DFT results

The reaction Si-H + HCl → Si-Cl + H2 of one molecule with one Si-H bond in hydrogenated amorphous silicon, with 10% H (modelled as H12Si108) (at one 1.49 Å bond picked as typical, with the attacked Si bonded to 2 H and 2 Si, and the leaving H to 1 Si) was studied in transition-state theory on r2SCAN+rVV10 (remark: not checked against measurements; a learned potential made the glass; may be several orders of magnitude too high; no tunnelling or back reaction), where its decadic logarithm of the rate coefficient in s⁻¹ for a molecule in the site neighbouring the bond at 25 °C equals 12.0. a single Au adatom on bare NiAl(110) was studied in rev-vdW-DF2 (remark: the same calculation in r2SCAN+rVV10 missed its lab check on metal adatoms), where its E_b of the adatom relative to the free atom (negative = bound) equals -3.311 eV. Within r2SCAN on HSE06 geometries, the O_P–Si_Ga complex in gallium monophosphide (charge -1, spin 1/2, about C1 symmetry, nucleus: P with 4 Ga at 2.35 to 2.57 Å, 2.57 Å from the atom with the most spin) (remark: this charge is never the stable one; the isotropic part lacks core polarization) is found to have an isotropic ³¹P hyperfine coupling constant of 240 MHz and a ³¹P dipolar HFC A_dip (A∥ = A_iso + 2A_dip) of 6.39 MHz. Ag_Ti in lead zirconate titanate 50/50 (space group R3m, #160) (Δμ_i = 0 for all elements, relative to the elemental phases) was studied in rev-vdW-DF2 with HSE06 band edges (remark: not checked against measurements), where its favored charge state for the Fermi level at the gap center equals -3 e. Within PBEsol ΔSCF on r2SCAN+rVV10 geometries, a Zr atom (bonded to 4 Cl, and to 2 F of the surface) of intact adsorbed ZrCl4 on amorphous HfO2 with 6.7 F per nm² (coverage 0.84 per nm²) (remark: its lab check passed, but had no case like this; one small patch, and a learned potential made the glass; the surface is metastable, as it has a lower form; its calibration, in a metal, may not carry over; a bond of the surface opens; less sure for a transition metal in a compound) is found to have a Zr 3d5/2 core ionization energy (relative to the vacuum level of the surface with no adsorbate, calibrated using one experimental peak) of 188.38 eV. perovskite SrTiO3 with 4 Ca for Sr and 4 Zr for Ti in 8 formula units (one quasi-random cell, stress-free, space group P1, pseudocubic axes a ≤ b ≤ c, single domain at 0 K and fixed strain) was studied in r2SCAN+rVV10 with PBEsol's Born charges and ε∞ (remark: this method missed its lab check; the perovskite cell's tilts and polarity may come from its cation order; the cell is polar, so this may be a frozen ferroelectric's response; omits the quantum motion that keeps real SrTiO3 non-polar), where its average total (electronic + ionic) dielectric constant equals 71.0, its zero-frequency relative permittivity along a equals 106, its static permittivity in the b direction equals 53.7 and its static k value in the c direction equals 53.5. Within ωB97X-D3(BJ), the transition state of the gas-phase abstraction Ru(cod)(CO)3 + O → Ru(cyclo[CH2CH2CHCHCH2CHCHCH])(CO)3 + OH (triplet path; cod: 1,5-cyclooctadiene) is found to have a breaking C–H bond length of 1.28 Å, a Mayer bond index of the breaking C···H bond of 0.57, a bond-forming O···H distance of 1.23 Å and a Mayer bond order of the forming O-H bond of 0.43. The band of the symmetric Mo-C stretch of C bonded to Mo and O (one mode per cell) at the reacting site after the step Mo(CO)6 → Mo(CO)5* + CO* on bare W(110) (1.1 nm² cell) was studied in r2SCAN+rVV10 (remark: not checked against measurements; the product may have lower forms), where its infrared intensity per cell for polarization perpendicular to the surface equals 4.6 km/mol. Within HSE06-D3(BJ)//r2SCAN+rVV10, the reaction Al* + 3 F* + 3 CH3SH(g) → Al vacancy + Al(SCH3)3(g) + 3 HF(g) at a top Al atom (originally bonded to 3 O and 3 F) on fluorine-passivated α-Al2O3(0001) with 15.3 fluorine atoms per nm² (cell area 1.37 nm²) (remark: r2SCAN+rVV10 missed its lab check on which materials etch) is found to have an overall reaction energy, normalized per atom removed of 6.55 eV. Ni-terminated δ-Ni2Si(100) slab with Cl in a subsurface interstitial position (b<a<c axes, Cl at 1.9 atoms per nm², lowest-energy site in the 2.15–4.3 Å depth range) was studied in BEEF-vdW on rescaled rev-vdW-DF2 geometries (remark: the same calculation in rev-vdW-DF2 missed its lab check on pure metals; a whole plane shifted sideways, so it may depend on the slab's size; metastable, as a structure with a displaced host atom lies over 1 eV lower), where its relative energy vs. surface Cl equals 7.52 eV. Within HISS, V_O in amorphous In-Si-O (In:Si = 5:1 at. ratio) (electron chemical potential at the CBM, ½O2 as the reservoir) (remark: a learned potential made the glass; not checked against measurements) is found to have a std. dev. of formation energy over sites, q = +2 of 0.83 eV. CO2 adsorbed on the Rh (100) facet was studied in detailed balance with unit sticking on r2SCAN+rVV10//rev-vdW-DF2 (remark: the same calculation in rev-vdW-DF2 missed its lab check on binding energies), where its lg(k_des/s⁻¹) at T = 200 °C equals 8.4, its lg(k_des/s⁻¹) at T = 300 °C equals 9.8 and its lg(k_des/s⁻¹) at T = 400 °C equals 10.7.